{"compound": "2H-AlN", "system": "vacant nitrogen site next to magnesium substituting for aluminum, charge +1, spin 1/2, about Cs symmetry, nucleus: Al with 4 N at 1.86 to 1.92 Å, 2.97 Å from the atom with the most spin, mean of 2 alike", "method": "HSE06 hybrid DFT", "remark": "rough, as it's sensitive to the k-mesh; the isotropic part lacks core polarization", "principal ²⁷Al hyperfine value (smallest in size) [MHz]": 8.37, "principal ²⁷Al hyperfine value (middle in size) [MHz]": 8.48, "principal ²⁷Al hyperfine value (largest in size) [MHz]": 10.3}
{"compound": "SiH2Cl on silicon-terminated CoSi2(111) with a pre-existing N,N′-diisopropylacetamidinate (iPr-amd) coverage of 1.3 per nm²", "system": "1.49 nm² cell, iPr-amd: N,N'-diisopropylacetamidinate", "method": "RPBE//rev-vdW-DF2", "remark": "the same calculation in rev-vdW-DF2 missed its lab check on clean surfaces; the clean surface's cell may differ in width", "change in adsorption energy from the clean surface (positive if weaker) [eV]": 0.76}
{"compound": "a-InGaZnO (In:Ga:Zn = 4:2:3)", "system": "O atom (bonded to 2 In, 1 Ga and 1 Zn; 3.50 Å from the defect) at an O vacancy with one H 2.7 Å away (charge -1; as H on metal; the missing O was bonded to 1 In, 1 Ga and 1 Zn; the metals nearest to the vacant site are Zn at 1.8 Å, In at 1.8 Å, In at 2.8 Å, In at 2.9 Å and Ga at 3.1 Å)", "method": "LAK on r²SCAN geometries", "remark": "such values missed their lab check; a learned potential made the glass; metals trap two of the electrons, and in HSE06 such forms are almost never as stable as charge +1", "quadrupole coupling C_Q of ¹⁷O [MHz]": 3.05}
{"compound": "Co(CO)4 on Co/Si-terminated CoSi(100) with 5.1 preadsorbed CH3 per nm²", "system": "periodic surface cell of 1.17 square nanometres", "method": "optB88-vdW//rev-vdW-DF2", "remark": "the same calculation in rev-vdW-DF2 missed its lab check on clean surfaces; a pose with a barely broken bond is lower; an adsorbed state may be short-lived; it may split as it lands", "adsorption energy (negative if bound) [eV]": -2.46}
{"compound": "F diffusion along the Σ9 (221)[1-10] symmetric tilt grain boundary in fcc Ir", "method": "RPBE", "remark": "the same calculation in r2SCAN missed its lab check", "migration barrier of the pair of substitutional F and a vacancy on Ir sites (along [1-10]) [eV]": 1.67, "migration barrier of the pair of substitutional F and a vacancy on Ir sites (along [11-4]) [eV]": 2.24, "migration barrier of the interstitial F (along [1-10]) [eV]": 0.08, "migration barrier of the interstitial F (along [11-4]) [eV]": 2.68}
{"compound": "surface-chlorinated monoclinic HfO2(-111) (Cl coverage: 9.2 atoms/nm²)", "system": "ligand transfer Cl* + Zn(CH3)2 → CH3* + ZnCl(CH3), which hands CH3 to a top Hf atom (originally bonded to 4 O and 3 Cl), in-plane supercell area: 1.31 nm2", "method": "transition-state theory on ωB97M-V//r²SCAN+rVV10", "remark": "r2SCAN+rVV10 missed its lab check on barriers; includes the strain of a crowded layer; the products lie above the transition state", "log10 of the rate of crossing the barrier in s⁻¹ (from the gas at 1 Torr, per free site, 150 °C)": -6.9, "log10 of the rate of crossing the barrier in s⁻¹ (from the gas at 1 Torr, per free site, 250 °C)": -5.4, "log10 of the rate of crossing the barrier in s⁻¹ (from the gas at 1 Torr, per free site, 350 °C)": -4.4, "log10 of the rate constant of crossing the barrier in s⁻¹ (from the adsorbed state, 150 °C)": -0.2, "log10 of the rate constant of crossing the barrier in s⁻¹ (from the adsorbed state, 250 °C)": 2.0, "log10 of the rate constant of crossing the barrier in s⁻¹ (from the adsorbed state, 350 °C)": 3.5}
{"compound": "a-InGaZnO (In:Ga:Zn = 1:3:2)", "system": "O atom (bonded to 2 Ga and 1 Zn; 2.91 Å from the defect) at an O vacancy holding two H (charge 0; as two H on metals; the missing O was bonded to 1 Ga and 3 Zn; nearest metals Zn at 1.7 Å, Zn at 2.0 Å, Ga at 2.3 Å, Zn at 2.9 Å and Ga at 3.2 Å)", "method": "HSE06 on r²SCAN geometries", "remark": "such values missed their lab check; a learned potential made the glass; the sign means little, as η is near 1", "quadrupole coupling C_Q of ¹⁷O [MHz]": -4.45}
{"compound": "a-In-Zn-O (In:Zn = 2:1) containing an H_i defect", "system": "independent structural model 5 with 168 atoms", "method": "DD-PBE0 + transition-state theory with r²SCAN prefactors", "remark": "a learned potential made the glass; the activation energy is too high, to judge by measurements", "log10 of the defect's diffusivity in cm²/s (charge +1, at 100 °C)": -18.8, "log10 of the defect's diffusivity in cm²/s (charge +1, at 200 °C)": -15.0, "log10 of the defect's diffusivity in cm²/s (charge +1, at 300 °C)": -12.6}
{"compound": "3C-SiC", "system": "tungsten substituting for silicon, q = +1, 1 unpaired spin, defect density 1e20 cm⁻³, without phonon-carrier scattering", "method": "r²SCAN + T-matrix and Boltzmann transport", "remark": "this method missed its lab check on dopants that give free carriers; the defect's scattering is probably a little low; leaves out scattering by the defect's spin or reorientation; the force constants are rough", "mean phonon-defect scattering rate (2 THz) [ns⁻¹]": 5.3, "mean phonon-defect scattering rate (3 THz) [ns⁻¹]": 210, "mean phonon-defect scattering rate (4 THz) [ns⁻¹]": 430, "mean phonon-defect scattering rate (6 THz) [ns⁻¹]": 200, "mean phonon-defect scattering rate (8 THz) [ns⁻¹]": 100, "mean phonon-defect scattering rate (12 THz) [ns⁻¹]": 94}
{"compound": "SiH2I2/Al(111), clean surface", "system": "adsorbed as the whole molecule, 0.91 per square nanometre", "method": "vdW-DF2", "remark": "the same calculation in r2SCAN+rVV10 missed its lab check", "adsorption energy (negative if bound) [eV]": -1.18}
{"compound": "adsorbed Ta monomer on Au(111) stretched biaxially by 3%", "method": "transition-state theory on r²SCAN+rVV10", "remark": "not checked against measurements; a lower site may have been missed; the adatom is metastable, as it's lower once it enters or rearranges the surface; the prefactor is assumed, and may be tenfold off; only a scale, as the barrier is under 3 kT", "rate per path of exchange with a surface atom (25 °C) [s⁻¹]": 3.5e+12, "rate per path of exchange with a surface atom (100 °C) [s⁻¹]": 4.9e+12, "rate per path of exchange with a surface atom (250 °C) [s⁻¹]": 7.8e+12, "rate per path of exchange with a surface atom (400 °C) [s⁻¹]": 1.1e+13}
{"compound": "amorphous InGaZnO4", "system": "reaction Ga-O + CH3OH → Ga-OCH3 + H-O of one molecule with one Ga-O bond, at one 1.84 Å bond picked for a low product, with the attacked Ga bonded to 4 O, and the leaving O to 2 Ga and 1 Zn at angles of 111° and 123° to the bond, at the transition state", "method": "r²SCAN+rVV10", "remark": "a learned potential made the glass; other bonds change too", "Bader charge of the attacked Ga [e]": 1.90, "Bader charge of the leaving O [e]": -1.32, "Bader charge of the molecule's O [e]": -1.25, "Bader charge of the transferred H [e]": 0.64}
{"compound": "hydrogen-terminated silicon (100)-(2×1) with one hydrogen atom at each end of every dimer", "system": "band of the symmetric N-C stretch of CH2 bonded to C and N (mixed with the antisymmetric Hf-N stretch of N bonded to two C and Hf; skeletal bend at N bonded to two C and Hf; the lower in wavenumber of 2 such; one mode per cell) at the reacting site after the step Si-H* + Hf(NEt2)4 → Si-Hf(NEt2)3* + HNEt2, slab model with a cell area of 1.2 nm²", "method": "rev-vdW-DF2", "remark": "the product may have lower forms", "harmonic wavenumber [cm-1]": 552}
{"compound": "Si on C's site near the interface of nitrided SiO2 on the polar faces of 4H-SiC", "system": "3.1 Å into the 4H-SiC from interface 2, the C face, (000-1), of 4H-SiC against nitrided SiO2, at a site bonded to 4 Si", "method": "r2SCAN meta-GGA", "remark": "one site in one model; not converged with the cell's size; a broken-symmetry spin state; the same calculation in HSE06 missed its lab check", "effective correlation energy U (charge +1) [eV]": 0.32}
{"compound": "intermediate (IM) on the aqueous-phase pathway for Al–Sb bond breaking by HBr in the AlCl2(H2O)-SbH2 cluster model of AlSb", "system": "3 further explicit waters, etchant at 1 mol/L, its parts already together, direct path with no adduct; at this point: with the bond whole and no new group other than water on the metal", "method": "B3LYP-D4/C-PCM", "Al-Sb distance (bond to the leaving group) [Å]": 3.280}
{"compound": "manganese diffusion along the (10-12)[1-210] symmetric tilt grain boundary in hexagonal close-packed ruthenium", "method": "GGA-PBEsol", "remark": "the same calculation in r2SCAN missed its lab check", "energy of the substitutional Mn above the most stable state of Mn there [eV]": 0.00, "energy of the pair of substitutional Mn and a vacancy on Ru sites above the most stable state of Mn there [eV]": 1.69, "energy of the Mn interstitial or interstitialcy above the most stable state of Mn there [eV]": 3.15}